Calculated properties

tetragonal InCuFe2S4 (I-42m) ((001) in-plane biaxial strain of +1.5%, no out-of-plane cell relaxation) was studied in SevenNet-0 (machine-learned potential), where its total energy per atom referenced to zero strain equals 2.983 meV/atom and its mean in-plane stress σ∥ (positive = tensile) equals 1.536 GPa.